First-principles data

Formula & Space group & Case & experimental value & Theory & Remark & Result \\
\hline
Zr$_{2}$Ti$_{3}$CrN$_{6}$ & No. 2 & Sc atom occupying a Zr lattice site (Sc$_{Zr}$), 1 of 4 replaced & - & r2SCAN & - & a-axis lattice constant 3.076 Å; unit-cell parameter b 5.293 Å; unit-cell edge length c 8.084 Å; mean distance between the dopant and its 6 nearest neighbours 2.209 Å; volume change per atom -0.838 % \\
Ge6SSe3Te2 & P3m1 & P substituting for Te (site 2 of 2), 1 in 6 & - & r2SCAN & - & a-axis lattice constant 3.921 Å; unit-cell edge length c 21.98 Å; mean distance between the dopant and its 6 nearest neighbours 2.806 Å; volume change per atom -0.800 % \\
ordered Si$_{0.5}$Ge$_{0.125}$Sn$_{0.375}$ & No. 156 & - & - & r2SCAN & - & a-axis lattice constant 4.166 Å; unit-cell edge length c 13.67 Å \\
ordered Sn$_{0.375}$Si$_{0.625}$ & No. 156 & Al atom occupying a Sn lattice site (Al$_{Sn}$) (next to 3 Si and 1 Sn), dopant: Al, 8.33% & - & r2SCAN & - & a-axis lattice constant 4.065 Å; unit-cell edge length c 13.83 Å; mean distance between the dopant and its 4 nearest neighbours 2.473 Å; volume change per atom -1.274 % \\
monocalcium aluminate & No. 11 & Te atom occupying a Ca lattice site (Te$_{Ca}$), 1 of 4 replaced & - & HSE06 & - & a-axis lattice constant 5.583 Å; unit-cell parameter b 3.775 Å; unit-cell edge length c 7.218 Å; volume change per atom 3.360 % \\
ordered Cd$_{0.25}$Hg$_{0.75}$Te & No. 31 & Al atom occupying a Hg lattice site (Al$_{Hg}$) (site 2 of 2), 1 of 12 replaced & - & r2SCAN & - & a-axis lattice constant 9.297 Å; unit-cell parameter b 8.052 Å; unit-cell edge length c 7.592 Å; mean distance between the dopant and its 4 nearest neighbours 2.665 Å; volume change per atom 0.090 % \\
TbTi2Ga4 & #139 & Nb on the Ti site (Nb_Ti), 1 in every 8 substituted & - & PBEsol & - & a-axis lattice constant 6.678 Å; unit-cell edge length c 5.389 Å; mean distance between the dopant and its 10 nearest neighbours 2.759 Å; volume change per atom 0.307 % \\
chalcopyrite copper gallium sulfide & - & Te atom occupying a S lattice site (Te$_{S}$), 1 of 16 replaced & - & r2SCAN & - & a-axis lattice constant 5.367 Å; unit-cell edge length c 10.60 Å; mean distance between the dopant and its 4 nearest neighbours 2.537 Å; volume change per atom 2.617 % \\
Sc$_{6}$Ag$_{5}$Cu & No. 71 & - & - & r2SCAN & - & a-axis lattice constant 4.791 Å; unit-cell parameter b 6.775 Å; unit-cell edge length c 14.37 Å \\
BaLa2O4 & Cmcm & - & - & r2SCAN & - & a-axis lattice constant 3.632 Å; unit-cell parameter b 12.04 Å; unit-cell edge length c 11.79 Å \\
D019 MoCo$_{3}$ & - & Nb atom occupying a Mo lattice site (Nb$_{Mo}$), 1 of 6 replaced & - & r2SCAN & - & a-axis lattice constant 5.063 Å; unit-cell edge length c 4.106 Å; mean distance between the dopant and its 12 nearest neighbours 2.559 Å; volume change per atom 0.465 % \\
Ba2MgAg7 & P-4m2 & - & - & r2SCAN & - & a-axis lattice constant 4.579 Å; unit-cell edge length c 11.98 Å \\
Nb$_{3}$Ir & No. 223 & Lu atom occupying an Ir lattice site (Lu$_{Ir}$), dopant: Lu, 25% & - & r2SCAN & - & a-axis lattice constant 5.207 Å; mean distance between the dopant and its 12 nearest neighbours 2.983 Å; volume change per atom 3.418 % \\
Ru$_{5}$Co$_{7}$ & No. 156 & Mn atom occupying a Co lattice site (Mn$_{Co}$) (site 1 of 7), dopant: Mn, 4.76% & - & r2SCAN & - & a-axis lattice constant 2.625 Å; unit-cell edge length c 24.48 Å; mean distance between the dopant and its 12 nearest neighbours 2.606 Å; volume change per atom 0.707 % \\
rutile germanium dioxide & - & B atom occupying a Ge lattice site (B$_{Ge}$), dopant: B, 6.25% & - & r2SCAN & - & a-axis lattice constant 4.426 Å; unit-cell edge length c 2.851 Å; mean distance between the dopant and its 6 nearest neighbours 1.989 Å; volume change per atom 0.018 % \\
TaWN & No. 129 & Zr atom occupying a Ta lattice site (Zr$_{Ta}$), 1 of 8 replaced & - & r2SCAN & - & a-axis lattice constant 3.096 Å; unit-cell edge length c 7.848 Å; mean distance between the dopant and its 5 nearest neighbours 2.259 Å; volume change per atom 0.946 % \\
CaLaPd$_{4}$Ga$_{2}$ & - & film, in (11$\bar{2}$0) orientation,, slab thickness of about 9 Å & - & PBEsol & - & a-axis lattice constant 7.557 Å; unit-cell parameter b 9.391 Å; average nearest-neighbor distance ⟨d$_{NN}$⟩ 2.639 Å; vertical height h between the lowest and highest atoms 6.832 Å \\
MgBe$_{2}$Se$_{3}$ & No. 9 & S atom occupying a Se lattice site (S$_{Se}$) (next to 3 Be and 1 Mg), dopant: S, 16.7% & - & HSE06 & - & a-axis lattice constant 6.541 Å; unit-cell parameter b 11.50 Å; unit-cell edge length c 6.477 Å; mean distance between the dopant and its 4 nearest neighbours 2.239 Å; volume change per atom -2.745 % \\
Sn5BiSb4 & Fmmm & - & - & r2SCAN & - & a-axis lattice constant 6.149 Å; unit-cell parameter b 6.191 Å; unit-cell edge length c 30.91 Å \\
In$_{2}$Al$_{3}$P$_{3}$Sb$_{2}$ & No. 160 & Mg atom occupying an In lattice site (Mg$_{In}$) (next to 1 P and 3 Sb), 1 of 8 replaced & - & r2SCAN & - & a-axis lattice constant 4.139 Å; unit-cell edge length c 52.03 Å; mean distance between the dopant and its 4 nearest neighbours 2.639 Å; volume change per atom -0.972 % \\
Fe3Ni4Ga & Fmmm & - & - & PBEsol & - & a-axis lattice constant 5.001 Å; unit-cell parameter b 5.002 Å; unit-cell edge length c 14.07 Å; ρ 8.909 g/cc; average nearest-neighbor distance ⟨d$_{NN}$⟩ 2.471 Å; average distance between Ga and its 12 nearest neighbours 2.505 Å \\
Mn$_{2}$Au$_{3}$ & No. 69 & - & - & PBEsol & - & a-axis lattice constant 4.689 Å; unit-cell parameter b 4.690 Å; unit-cell edge length c 14.38 Å \\
Cu$_{5}$ZnO$_{8}$ & No. 119 & Ni atom occupying a Cu lattice site (Ni$_{Cu}$) (4-fold site), 1 of 10 replaced & - & PBEsol & doubtful & a-axis lattice constant 5.818 Å; unit-cell edge length c 8.223 Å; mean distance between the dopant and its 4 nearest neighbours 1.842 Å; volume change per atom -0.360 % \\
W$_{2}$TiSiC$_{4}$ & No. 156 & - & - & r2SCAN & - & a-axis lattice constant 3.203 Å; unit-cell edge length c 11.01 Å; ρ 8.345 g/cc; average nearest-neighbor distance ⟨d$_{NN}$⟩ 1.958 Å; closest atom–atom distance 1.907 Å \\
MoRu$_{2}$Ni & No. 123 & - & - & r2SCAN & - & a-axis lattice constant 3.810 Å; unit-cell edge length c 3.644 Å \\
Sr$_{2}$AuIn$_{7}$ & No. 35 & Eu atom occupying a Sr lattice site (Eu$_{Sr}$) (next to 16 In), 1 of 6 replaced & - & PBEsol & - & a-axis lattice constant 6.564 Å; unit-cell parameter b 6.570 Å; unit-cell edge length c 12.41 Å; mean distance between the dopant and its 16 nearest neighbours 3.746 Å; volume change per atom -0.554 % \\
Ti$_{2}$TaRuAl$_{4}$ & No. 25 & - & - & r2SCAN & - & a-axis lattice constant 3.876 Å; unit-cell parameter b 3.965 Å; unit-cell edge length c 8.112 Å \\
CaC2-type barium peroxide & - & - & a = 5.351 Å (tetragonal) & PBEsol & - & a-axis lattice constant 3.774 Å \\
1T-vanadium diselenide & - & Nb atom occupying a vanadium lattice site (Nb$_{V}$), 1 of 9 replaced & - & r2SCAN+D3(BJ) & - & a-axis lattice constant 3.430 Å; unit-cell edge length c 6.077 Å; mean distance between the dopant and its 6 nearest neighbours 2.561 Å; volume change per atom 1.740 % \\
IrGe$_{2}$ & No. 225 & Sb atom occupying a Ge lattice site (Sb$_{Ge}$), 1 of 16 replaced & - & r2SCAN & - & a-axis lattice constant 5.953 Å; mean distance between the dopant and its 4 nearest neighbours 2.640 Å; volume change per atom 1.808 % \\
NiAs-type PtSn & - & Ge atom occupying a Sn lattice site (Ge$_{Sn}$), dopant: Ge, 25% & - & r2SCAN & - & a-axis lattice constant 4.069 Å; unit-cell edge length c 5.460 Å; mean distance between the dopant and its 6 nearest neighbours 2.692 Å; volume change per atom -3.572 % \\
Ga$_{2}$B$_{5}$N$_{6}$As & No. 8 & - & - & r2SCAN & - & a-axis lattice constant 9.472 Å; unit-cell parameter b 2.848 Å; unit-cell edge length c 8.739 Å \\